Calculated properties

Hg2Se4TeZn3 in R3m (+1% biaxial strain parallel to (0001), zero out-of-plane strain) was studied in Hartree-Fock, where its E_strained − E_unstrained equals 2.136 meV atom⁻¹ and its average in-plane stress (tensile positive) equals 1.154 GPa.